Computed values

compound & symmetry & system & functional & remark & ¹¹B Fermi contact term A$_{iso}$ [MHz] & axial part b of the boron-11 hyperfine tensor (where A∥ = a + 2b) [MHz] \\
\hline
h-boron nitride & P6$_3$/mmc & vacant B site (Va$_\text{B}$), at the measured lattice, charge -1, spin 1, about D3h symmetry, nucleus: B with 3 N at 1.43 to 1.45 Å, 3.81 Å from the atom with the most spin, mean of 3 alike & r2SCAN on HSE06 geometries & in a test radical the isotropic part was over 25% off the all-electron value & -0.97 & 0.27 \\